{"formula": "bismuth sesquioxide", "sg": "Fd3̄m, No. 227", "xc": "r²SCAN", "ΔE_f [eV per atom]": -1.25, "observed": "Bi2O3 (monoclinic, P21/c): formation enthalpy = -574 kJ/mol, or -1.19 eV/atom (298 K)"}
{"formula": "CsRhAgAs", "sg": "P4/nmm", "xc": "GGA-PBE", "ΔE_f [eV per atom]": -0.35}